Calculated properties

the reaction HCOOH* → HCO* + OH* on Ru(0001) precovered with 1.3 (EtCp) per nm² (A = 1.59 nm²) was studied in harmonic transition-state theory on RPBE//rev-vdW-DF2 (remark: an adsorbed state may be short-lived), where its log10 of the backward rate constant in s⁻¹ (300 °C, per site at unit coverages) equals 6.6.
Within HSE06 (partly with r²SCAN force constants) + T-matrix and Boltzmann transport, Ti_In in GaInO₄Zn (R3m, No. 160) (ordered host, 1×10²⁰ defects per cm³ in charge state +1, excluding free-carrier scattering) (remark: the same calculation in r2SCAN missed its lab check on dopants that give free carriers; the change in the bonds probably reaches beyond the atoms calculated; the real, disordered material conducts heat much less well) is found to have a mean phonon-defect scattering rate from the mass change alone (0.5 THz) of 0.0048 ns⁻¹, a mean phonon-defect scattering rate from the mass change alone (1 THz) of 0.072 ns⁻¹, a mean phonon-defect scattering rate from the mass change alone (1.5 THz) of 0.38 ns⁻¹, a mean phonon-defect scattering rate from the mass change alone (2 THz) of 0.96 ns⁻¹, a mean phonon-defect scattering rate from the mass change alone (3 THz) of 11 ns⁻¹ and a mean phonon-defect scattering rate from the mass change alone (4 THz) of 16 ns⁻¹.
Within transition-state theory on rev-vdW-DF2//r²SCAN+rVV10, SnCl4 adsorbed on dried non-crystalline SiO₂ featuring exposed, strained Si sites and free OH groups at an areal density of 1.4 nm⁻² (supercell area of 1.45 nm²) (remark: not checked against measurements; one patch of a glass that a learned potential made; the slab has a lower form) is found to have a Arrhenius activation energy of molecular desorption (250 °C) of 0.58 eV, a log10 of the rate constant of molecular desorption in s⁻¹ (150 °C) of 10.0, a log10 of the rate constant of molecular desorption in s⁻¹ (250 °C) of 11.3, a log10 of the rate constant of molecular desorption in s⁻¹ (350 °C) of 12.2 and a log10 of the rate constant of molecular desorption in s⁻¹ (450 °C) of 12.8.
the gas-phase abstraction pathway from WOCl₄ + H to WOCl₃ + HCl was studied in ωB97X-D3(BJ), where its Hirshfeld charge on the W in the first product equals 0.63 e, its H-Cl distance (new bond in the second product) equals 1.28 Å and its H-Cl Mayer bond order (new bond in the second product) equals 0.99.
Within HSE, Ga on Si's site next to interstitial H in zinc-blende SiGe (F-43m) (an ordered alloy, in its lowest form at each charge) (remark: the pair may not be bound; not checked against measurements) is found to have a lowest principal value of the elastic dipole (positive if it expands the crystal) (charge -2, Fermi level at the valence band top) of 2.0 eV, a middle principal value of the elastic dipole (positive if it expands the crystal) (charge -2, Fermi level at the valence band top) of 3.8 eV and a highest principal value of the elastic dipole (positive if it expands the crystal) (charge -2, Fermi level at the valence band top) of 4.0 eV.
Within r²SCAN+rVV10, a surface Hf atom (bonded to 7 O, and to O of the adsorbate; 2.5 Å below the adsorbate-free surface's top heavy atom) beside intact adsorbed Si(OEt)4 on a-HfO₂ with OH coverage of 6.7 nm⁻² (adsorption density 0.84 nm⁻²) (remark: one small patch, and a learned potential made the glass; a bond of the surface opens) is found to have a shortest bond length Hf-O of 2.02 Å, a longest bond length Hf-O of 2.58 Å and a bond length Hf-O (to the adsorbate) of 2.33 Å.
the Σ99 (557)[1-10] symmetric tilt grain boundary in fcc Al was studied in r²SCAN, where its shortest Al-Al distance equals 2.67 Å.
Within a collision-limit estimate on ωB97M-V//PBE0-D3(BJ) with Lindemann falloff, the gas-phase reaction CH3NCCH2 → CH2CN + CH3 (remark: not checked against measurements) is found to have a log10 of an upper bound on the rate constant in s⁻¹ (300 °C, in 100 Pa of N2) of -4.4.
AuCd-type MoPt (single-crystalline, (101) top surface, in-plane current with I ⟂ [010], specularity parameter p = 0 at all surfaces) was studied in r²SCAN + a Boltzmann size-effect model (remark: not checked against measurements; its bulk resistivity comes from a calculation that missed its lab check), where its thin-film resistivity at 295 K (5 nm thick) equals 44.0 μΩ cm, its thin-film resistivity at 295 K (10 nm thick) equals 34.6 μΩ cm and its thin-film resistivity at 295 K (20 nm thick) equals 29.6 μΩ cm.
Within HSE, an Al atom (bonded to 5 O at 1.80 to 2.06 Å; 1.7 Å into the amorphous HfO2 from the SiO2/HfO2 interface nearest the channel's upper face) in a stack of Al-doped HfO2/SiO2 on Si(001) (remark: one small model of the interface) is found to have an intrinsic-atomic-orbital (IAO) charge of Al (ground state) of 1.23 e.
S substituting for Al at the Σ5 (310)[001] symmetric tilt grain boundary in CsCl-type NiAl (3.86 solute atoms per nm²) was studied in r²SCAN (remark: the solute changed the boundary's structure), where its shortest S-Ni distance equals 2.28 Å, its shortest S-Al distance equals 2.47 Å, its Bader charge of the S solute equals -1.07 e and its expansion normal to the boundary, relative to the clean one equals -0.06 Å.
Within HSE06 on r²SCAN geometries, an O atom (bonded to 2 In and 2 Ga; 2.64 Å from the defect) at an O vacancy (charge +2; the missing O was bonded to 3 In and 1 Ga; nearest metals Ga at 2.1 Å, In at 2.2 Å, In at 2.6 Å, In at 2.6 Å and Ga at 3.3 Å) in amorphous In-Ga oxide (In:Ga = 2:1) (remark: such values missed their lab check; a learned potential made the glass) is found to have a quadrupole coupling C_Q of ¹⁷O of 2.08 MHz.
Within r²SCAN, F solute at the Σ9(114)[11̄0] STGB in fcc Ir (1.25 nm² per solute atom) (remark: only its sign was checked against measurements; the parted cell's thin grains changed as it relaxed) is found to have a Rice-Wang change in the work of separation per solute atom (negative if embrittling) (solute at its most stable site on either fracture surface) of -3.11 eV and a change in the work of separation per area (solute at its most stable site on either fracture surface) of -0.40 J/m².
An O atom (neighbours Ga at 1.87 Å (which has 3 O), Zn at 2.00 Å (4 O), Zn at 2.04 Å (4 O), Zn at 2.36 Å (4 O); 2.7 Å from the defect) at an O vacancy holding one H (charge 0; as H on metal; the missing O was bonded to 1 Ga and 2 Zn; nearest metals Zn at 1.8 Å, Zn at 2.1 Å, Zn at 2.7 Å, Zn at 2.8 Å and Ga at 2.8 Å) in a-GaZnO (Ga:Zn = 1:5) was studied in HSE06 on r²SCAN geometries (remark: a learned potential made the glass; the structure isn't a minimum in HSE06; this form is never the stable one in HSE06), where its net s spin on the atom (in its PAW sphere) equals 0.010 electrons and its net p spin on the atom (in its PAW sphere) equals 0.113 electrons.
the reaction CH3NCHCH* → CH3NCHC* + H* on Co/Si-terminated CoSi(100) was studied in RPBE//rev-vdW-DF2 (remark: the barrier may be too low, as DFT didn't follow the whole path), where its activation barrier from the adsorbed reactant equals 0.79 eV.
Within r²SCAN + transition-state theory with r²SCAN vibrations, CoSi₂ (Fm3̄m, No. 225) (no deviation from stoichiometry) (remark: this method missed its lab check on diffusion in compounds; the vibrations may not be converged with the k-points; a lower path may exist) is found to have a log10 of the net-transport (not tracer) diffusivity of whole formula units in cm²/s at 100 °C of -54.2, a log10 of the net-transport (not tracer) diffusivity of whole formula units in cm²/s at 300 °C of -36.3, a log10 of the net-transport (not tracer) diffusivity of whole formula units in cm²/s at 400 °C of -31.3 and a prefactor of the net-transport (not tracer) diffusivity of whole formula units of 0.002 cm²/s.
Within rev-vdW-DF2, Al(N(CH3)2) adsorbed on Al/Sc-terminated Al3Sc(111) is found to have a net Bader charge on the adsorbate of 0.03 e, a work function change on adsorption (one adsorbate per 1.16 nm²) of -0.23 eV and a highest harmonic wavenumber of the adsorbate of 2972 cm-1.
Within PBEsol (partly with r²SCAN force constants) + T-matrix and Boltzmann transport, O on P's site in zinc-blende InP (F-43m) (charge +1, no free-carrier scattering, 1e20 defects/cm³) (remark: the same calculation in r2SCAN missed its lab check on dopants that give free carriers; the defect's scattering is probably a little low; the change in the bonds probably reaches beyond the atoms calculated) is found to have a lattice thermal conductivity at 200 K of 50.9 W/(m K), a lattice thermal conductivity at 400 K of 24.6 W/(m K) and a lattice thermal conductivity at 600 K of 15.2 W/(m K).
Pd_Si in 4H-CSi (Si_h site, net magnetic moment 0 μB when the charge is +2 and 1 μB when it is +1) was studied in HISS, where its mass-weighted displacement ΔQ between the charge states (+2/+1) equals 0.85 amu^½ Å and its largest displacement of an atom between the charge states (+2/+1) equals 0.11 Å.
Within HSE, the Hᵢ–Feᵢ pair in diamond cubic Si (charge +1, spin 1, about Cs symmetry, nucleus: Si with 4 Si at 2.34 to 2.36 Å and 1 H at 2.41 Å, 4.63 Å from the atom with the most spin) is found to have a net spin on the atom (in its Voronoi cell) of -0.013 electrons, a net s spin on the atom (in its PAW sphere) of -0.003 electrons, a net p spin on the atom (in its PAW sphere) of -0.004 electrons and a net d spin on the atom (in its PAW sphere) of -0.001 electrons.
Within rev-vdW-DF2//r²SCAN+rVV10, the reaction AlEt3 → C6H14Al* + H* (by C-H scission; AlEt3 = triethylaluminium) on clean Mo(110) (supercell area of 1.12 nm²) (remark: not checked against measurements) is found to have a reaction energy (from the separated reactants to the adsorbed products, with the surface annealed) of -3.16 eV.
Within r²SCAN on HSE06 geometries, Wᵢ in wurtzite GaN (charge +3, spin 1/2, about Cs symmetry, nucleus: Ga with 4 N at 1.88 to 2.10 Å and 1 Ga at 2.49 Å, 3.75 Å from the atom with the most spin, mean of 2 alike) (remark: the isotropic part lacks core polarization; in a test radical the isotropic part was over 25% off the all-electron value) is found to have an isotropic ⁶⁹Ga hyperfine coupling a of 33.4 MHz and an axial ⁶⁹Ga hyperfine coupling b (A∥ = a + 2b) of 1.52 MHz.
the gas-phase reaction Pd(dmae)2 → Pd(dmae) + dmae (dmae: 2-dimethylaminoethoxo) was studied in ωB97M(2)//PBE0-D3(BJ) (remark: not checked against measurements; far from the other functionals), where its bond dissociation enthalpy at 298 K equals 432.7 kJ/mol.
Me-amd-covered Ni/Si-terminated NiSi(111) (1.16 nm² cell, Me-amd: N,N'-dimethylacetamidinate) was studied in RPBE//rev-vdW-DF2 (remark: not checked against measurements), where its mean formation energy per adsorbate (0.9 per nm², against CH4(g), NH3(g) and H2(g)) equals 4.42 eV, its mean formation energy per adsorbate (1.7 per nm², against CH4(g), NH3(g) and H2(g)) equals 4.57 eV, its mean formation energy per adsorbate (2.6 per nm², against CH4(g), NH3(g) and H2(g)) equals 4.71 eV and its mean formation energy per adsorbate (3.5 per nm², against CH4(g), NH3(g) and H2(g)) equals 5.44 eV.
gaseous SiMeBr3 (name: tribromo(methyl)silane) was studied in ωB97X-D3(BJ), where its zero-point energy equals 1.129 eV, its lowest harmonic wavenumber equals 102 cm-1 and its highest harmonic wavenumber equals 3165 cm-1.
the gas-phase reaction cyclo[C(CH2CH3)CH2CH2CH2CH2CH] → cyclo[C(CH2CH3)CHCH2CH2CHCH] + H2 was studied in optB88-vdW//PBE0-D3(BJ) (remark: not checked against measurements), where its reaction enthalpy at 298 K equals 95.2 kJ/mol.
Within ωB97M-V//ωB97X-D3(BJ), dissociative electron capture by gaseous RuH₃ to give RuH₂⁻ and atomic hydrogen (remark: not checked against measurements) is found to have a thermochemical threshold energy at 0 K of 1.45 eV.
a regular Zn-O bond near the interface of amorphous Al2O3 on amorphous In3GaZn2O8 (0.6 Å into the amorphous In3GaZn2O8 from interface 2, total charge 0, reaction: Zn-O + H2 → Zn-H + H-O) was studied in HSE (remark: one path at one site in one model; may include a change elsewhere in the stack; the reactants have a lower arrangement; not checked against measurements), where its energy of the initial state relative to the neutral site alone and H2 in the gas equals 1.68 eV.
Within harmonic transition-state theory on RPBE//rev-vdW-DF2, the reaction CH3O* + NH3* → CH3OH* + NH2* on N-terminated ε-TaN(10-11) is found to have a log10 of the forward rate constant in s⁻¹ (200 °C, per site at unit coverages) of -0.9, a log10 of the forward rate constant in s⁻¹ (300 °C, per site at unit coverages) of 1.4, a log10 of the forward rate constant in s⁻¹ (400 °C, per site at unit coverages) of 2.9 and a log10 of the backward rate constant in s⁻¹ (300 °C, per site at unit coverages) of 5.7.
Within PBE0-D3(BJ)//ωB97X-D3(BJ), the gas-phase ion-pair formation e⁻ + Rh(C5Me5) → Rh⁻ + C5Me5⁺ + e⁻ (remark: not checked against measurements; an atom's spin-orbit lowering may be too small) is found to have a thermochemical threshold energy at 0 K of 8.61 eV.
The band of the symmetric C-H stretch of CH2 bonded to C and N (2 modes per cell) at the reacting site after the step Ge-H* + Hf(NEtMe)4 → Ge-Hf(NEtMe)3* + HNEtMe on H-saturated Ge(100)-2×1 (two H per dimer, one on each Ge) (simulation cell of 1.3 nm²) was studied in GGA-PBEsol (remark: the product may have lower forms), where its mean length of the stretching bonds equals 1.114 Å.
Within r²SCAN+rVV10, CF₄ adsorbed on bare rutile-phase SnO₂(110) (0.78 intact molecules per nm²) (remark: not checked against measurements; depends on the slab's thickness) is found to have an adsorption energy (negative if bound) of -0.47 eV.